formula	case	functional	shortest S–Mo interatomic distance [Å]	shortest sulfur-sulfur distance [Å]	sulfur solute charge by Bader partitioning [e]	grain boundary expansion relative to the clean boundary, measured along the boundary normal [Å]
S impurity in a Σ13 [-111](431) symmetric tilt boundary of BCC Mo	interstitial solute, N/A = 3.95 nm⁻²	r2SCAN meta-GGA	2.38	2.73	-1.09	0.37